Computed values

With r2SCAN+rVV10 with HSE06 band edges, we obtain for the Im-3m Ta(110)/P2_12_12_1 BeO2H2(001) interface, lattice match 3 (remark: this method failed a lab check: a barrier's change between two metals on one substrate) an n-type Schottky barrier of 2.54 eV and a p-type Schottky barrier of 5.06 eV.
With r2SCAN+rVV10 with HSE06 band edges, we obtain for monolayer MoS2/ZrSiTe (remark: this method failed a lab check: a barrier's change between two contacts, against spectra) an n-type Schottky barrier of 0.786 eV and a p-type Schottky barrier of 1.29 eV.
Calculations on the Fddd TiSi2(001)/Immm Sr2PdO3(001) interface with r2SCAN+rVV10 with HSE06 band edges (remark: this method failed a lab check: a barrier's change between two metals on one substrate) yield an n-type Schottky barrier of 0.581 eV and a p-type Schottky barrier of 1.45 eV.
With r2SCAN with HSE06 band edges, we obtain for the IrO2/Ge(111) metal-semiconductor junction (remark: this method failed a lab check: a barrier's change between two nitrides or other such compounds on Si or Ge) an n-type Schottky barrier of 0.436 eV and a p-type Schottky barrier of 0.217 eV.
Calculations on the P-3m1 PtSe2(0001)/R3m InSe(0001) interface with r2SCAN+rVV10 with HSE06 band edges (remark: this method failed a lab check: a barrier's change between two metals on one substrate) yield an n-type Schottky barrier of 0.434 eV and a p-type Schottky barrier of 0.690 eV.
With r2SCAN with HSE06 band edges, we obtain for the AuAl2/CdTe(001) metal-semiconductor junction (remark: this method failed a lab check: a barrier's change between two contacts on one III–V crystal; this method failed a lab check: a barrier's change between two nitrides or other such compounds on Si or Ge) an n-type Schottky barrier of 0.124 eV and a p-type Schottky barrier of 1.12 eV.
With r2SCAN+rVV10 with HSE06 band edges, we obtain for the P6/mmm TiB2(10-12)/Cmcm CaPtO3(011) interface (remark: this method failed a lab check: a barrier's change between two metals on one substrate) an n-type Schottky barrier of 1.74 eV and a p-type Schottky barrier of 1.37 eV.
With r2SCAN+rVV10 with HSE06 band edges, we obtain for the Fm-3m Ir(100)/Pbca PdS2(001) interface (remark: this method failed a lab check: a barrier's change between two metals on one substrate) an n-type Schottky barrier of 0.312 eV and a p-type Schottky barrier of 0.593 eV.
Calculations on Fm-3m NiSi2(111) on P-4m2 InGaAs2(100) [zincblende (110)] with r2SCAN+rVV10 with HSE06 band edges (remark: this method failed a lab check: a barrier's change between two metals on one substrate) yield an n-type Schottky barrier of -0.0574 eV and a p-type Schottky barrier of 0.616 eV.
Calculations on P63/mmc Sr(0001) on P-3m1 Li2CeN2(0001) with r2SCAN+rVV10 with HSE06 band edges (remark: this method failed a lab check: a barrier's change between two metals on one substrate) yield an n-type Schottky barrier of 1.30 eV and a p-type Schottky barrier of 1.37 eV.
With r2SCAN+rVV10 with HSE06 band edges, we obtain for the Pnma Co2Si(100)/Pnna GeAsSe(001) interface (remark: this method failed a lab check: a barrier's change between two metals on one substrate) an n-type Schottky barrier of 1.23 eV and a p-type Schottky barrier of 1.05 eV.
With r2SCAN+rVV10 with HSE06 band edges, we obtain for the Im-3m Ta(100)/Pmc2_1 AlInN2(010) [wurtzite (10-10)] interface (remark: this method failed a lab check: a barrier's change between two metals on one substrate) an n-type Schottky barrier of 0.309 eV and a p-type Schottky barrier of 2.21 eV.
With r2SCAN+rVV10 with HSE06 band edges, we obtain for P63/mmc Be(0001) on P-3c1 Mg4Nb2O9(0001) (remark: this method failed a lab check: a barrier's change between two metals on one substrate) an n-type Schottky barrier of 3.97 eV and a p-type Schottky barrier of 1.27 eV.
Calculations on the YSb/InP(110) metal-semiconductor junction with r2SCAN with HSE06 band edges (remark: this method failed a lab check: a barrier's change between two contacts on one III–V crystal; this method failed a lab check: a barrier's change between two nitrides or other such compounds on Si or Ge) yield an n-type Schottky barrier of -0.0515 eV and a p-type Schottky barrier of 1.39 eV.
Calculations on Pd(111) bonded to YPO4(100) (zircon structure) with r2SCAN+rVV10 with HSE06 band edges yield an n-type Schottky barrier of 4.27 eV.
Calculations on the RuO2/AlGaAs2(110) metal-semiconductor junction with r2SCAN with HSE06 band edges (remark: this method failed a lab check: a barrier's change between two contacts on one III–V crystal; this method failed a lab check: a barrier's change between two nitrides or other such compounds on Si or Ge) yield an n-type Schottky barrier of 1.27 eV and a p-type Schottky barrier of 0.473 eV.